At the r2SCAN+U level, Cu2CoSiO5 (C2/m) shows a phonon mean free path at 50% cumulative lattice thermal conductivity at 300 K (BTE, r2SCAN+U) of 63.0 nm and a four-phonon scattering fraction for heat-carrying modes at 300 K from the Boltzmann transport equation with r2SCAN+U of 12.0 %.

According to r2SCAN+U, ZnNiGeO4 (P4122) has a phonon mean free path at 50% cumulative lattice thermal conductivity at 300 K (BTE, r2SCAN+U) of 179.8 nm and a four-phonon scattering fraction for heat-carrying modes at 300 K from the Boltzmann transport equation with r2SCAN+U of 2.9 %.

At the r2SCAN+U level, Na2Cu5Ge4O14 (P-1) shows a phonon mean free path at 50% cumulative lattice thermal conductivity at 300 K (BTE, r2SCAN+U) of 30.2 nm and a four-phonon scattering fraction for heat-carrying modes at 300 K from the Boltzmann transport equation with r2SCAN+U of 20.7 %.

At the r2SCAN+U level, sodium cobalt fluoride (Na5Co3F12) (P-62m) shows a phonon mean free path at 50% cumulative lattice thermal conductivity at 300 K (BTE, r2SCAN+U) of 4.1 nm and a four-phonon scattering fraction for heat-carrying modes at 300 K from the Boltzmann transport equation with r2SCAN+U of 19.6 %.

At the r2SCAN+U level, BaCo(PO4)F (P212121) shows a phonon mean free path at 50% cumulative lattice thermal conductivity at 300 K (BTE, r2SCAN+U) of 27.3 nm and a four-phonon scattering fraction for heat-carrying modes at 300 K from the Boltzmann transport equation with r2SCAN+U of 10.1 %.

According to r2SCAN+U, BaSrCu2O4 (P4/mmm) has a phonon mean free path at 50% cumulative lattice thermal conductivity at 300 K (BTE, r2SCAN+U) of 15.2 nm, a four-phonon scattering fraction for heat-carrying modes at 300 K from the Boltzmann transport equation with r2SCAN+U of 6.5 % and a κL/κL,bulk for 50 nm grains at 300 K (r2SCAN+U) of 61.4 %.

At the r2SCAN+U level, Ba2Co(SO3)3 (P-1) shows a phonon mean free path at 50% cumulative lattice thermal conductivity at 300 K (BTE, r2SCAN+U) of 17.5 nm and a four-phonon scattering fraction for heat-carrying modes at 300 K from the Boltzmann transport equation with r2SCAN+U of 18.8 %.

According to r2SCAN+U, Mg6MnO8 (Fm-3m) has a phonon mean free path at 50% cumulative lattice thermal conductivity at 300 K (BTE, r2SCAN+U) of 43.3 nm and a four-phonon scattering fraction for heat-carrying modes at 300 K from the Boltzmann transport equation with r2SCAN+U of 3.9 %.

At the r2SCAN+U level, strontium tungsten oxide (SrW2O6) (C2/m) shows a phonon mean free path at 50% cumulative lattice thermal conductivity at 300 K (BTE, r2SCAN+U) of 22.3 nm and a four-phonon scattering fraction for heat-carrying modes at 300 K from the Boltzmann transport equation with r2SCAN+U of 6.0 %.

According to r2SCAN+U, magnesium cobalt oxide (MgCoO2) (P21/m) has a phonon mean free path at 50% cumulative lattice thermal conductivity at 300 K (BTE, r2SCAN+U) of 58.9 nm, a four-phonon scattering fraction for heat-carrying modes at 300 K from the Boltzmann transport equation with r2SCAN+U of 5.0 % and a relative increase in r²SCAN+U κph at T = 300 K with isotope scattering switched off of 1.2 %.

According to r2SCAN+U, Ca2V3O8 (C2/m) has a phonon mean free path at 50% cumulative lattice thermal conductivity at 300 K (BTE, r2SCAN+U) of 32.1 nm, a four-phonon scattering fraction for heat-carrying modes at 300 K from the Boltzmann transport equation with r2SCAN+U of 4.6 % and a κL/κL,bulk for 50 nm grains at 300 K (r2SCAN+U) of 61.3 %.

According to r2SCAN+U, inverse spinel NiFe2O4 (Imma) has a phonon mean free path at 50% cumulative lattice thermal conductivity at 300 K (BTE, r2SCAN+U) of 175.5 nm and a four-phonon scattering fraction for heat-carrying modes at 300 K from the Boltzmann transport equation with r2SCAN+U of 3.7 %.

At the r2SCAN+U level, strontium vanadium oxide (SrV4O9) (P4/n) shows a phonon mean free path at 50% cumulative lattice thermal conductivity at 300 K (BTE, r2SCAN+U) of 53.3 nm and a four-phonon scattering fraction for heat-carrying modes at 300 K from the Boltzmann transport equation with r2SCAN+U of 7.1 %.

At the r2SCAN+U level, LiMn2O(PO4)2 (Pnma) shows a phonon mean free path at 50% cumulative lattice thermal conductivity at 300 K (BTE, r2SCAN+U) of 23.0 nm and a four-phonon scattering fraction for heat-carrying modes at 300 K from the Boltzmann transport equation with r2SCAN+U of 18.5 %.

At the r2SCAN+U level, AgCoF5 (C2/c) shows a phonon mean free path at 50% cumulative lattice thermal conductivity at 300 K (BTE, r2SCAN+U) of 3.1 nm and a four-phonon scattering fraction for heat-carrying modes at 300 K from the Boltzmann transport equation with r2SCAN+U of 25.0 %.

At the r2SCAN+U level, triclinic NiV2O6 shows a phonon mean free path at 50% cumulative lattice thermal conductivity at 300 K (BTE, r2SCAN+U) of 33.9 nm and a four-phonon scattering fraction for heat-carrying modes at 300 K from the Boltzmann transport equation with r2SCAN+U of 5.0 %.

According to r2SCAN+U, MgFe(CO3)2 (R-3) has a phonon mean free path at 50% cumulative lattice thermal conductivity at 300 K (BTE, r2SCAN+U) of 16.5 nm and a four-phonon scattering fraction for heat-carrying modes at 300 K from the Boltzmann transport equation with r2SCAN+U of 8.2 %.

According to r2SCAN+U, monoclinic perovskite BiMnO3 (C2/c) has a phonon mean free path at 50% cumulative lattice thermal conductivity at 300 K (BTE, r2SCAN+U) of 20.3 nm and a four-phonon scattering fraction for heat-carrying modes at 300 K from the Boltzmann transport equation with r2SCAN+U of 13.9 %.

At the r2SCAN+U level, zinc manganese tantalum oxide (Zn2MnTa2O8) (C2/c) shows a phonon mean free path at 50% cumulative lattice thermal conductivity at 300 K (BTE, r2SCAN+U) of 41.4 nm and a four-phonon scattering fraction for heat-carrying modes at 300 K from the Boltzmann transport equation with r2SCAN+U of 7.0 %.

At the r2SCAN+U level, CrSbO4 (Cmmm) shows a phonon mean free path at 50% cumulative lattice thermal conductivity at 300 K (BTE, r2SCAN+U) of 93.8 nm and a four-phonon scattering fraction for heat-carrying modes at 300 K from the Boltzmann transport equation with r2SCAN+U of 3.5 %.

According to r2SCAN+U, lithium manganese vanadium oxide (LiMnVO4) (Cmcm) has a phonon mean free path at 50% cumulative lattice thermal conductivity at 300 K (BTE, r2SCAN+U) of 22.2 nm, a four-phonon scattering fraction for heat-carrying modes at 300 K from the Boltzmann transport equation with r2SCAN+U of 6.0 % and a κL/κL,bulk for 50 nm grains at 300 K (r2SCAN+U) of 63.6 %.

According to r2SCAN+U, Cu3(PO4)2 (P-1) has a phonon mean free path at 50% cumulative lattice thermal conductivity at 300 K (BTE, r2SCAN+U) of 21.5 nm and a four-phonon scattering fraction for heat-carrying modes at 300 K from the Boltzmann transport equation with r2SCAN+U of 15.8 %.

At the r2SCAN+U level, Cu5O2(AsO4)2 (P-1) shows a phonon mean free path at 50% cumulative lattice thermal conductivity at 300 K (BTE, r2SCAN+U) of 25.1 nm and a four-phonon scattering fraction for heat-carrying modes at 300 K from the Boltzmann transport equation with r2SCAN+U of 21.0 %.

At the r2SCAN+U level, scandium tungsten oxide (ScWO4) (Cmmm) shows a phonon mean free path at 50% cumulative lattice thermal conductivity at 300 K (BTE, r2SCAN+U) of 37.3 nm and a four-phonon scattering fraction for heat-carrying modes at 300 K from the Boltzmann transport equation with r2SCAN+U of 5.0 %.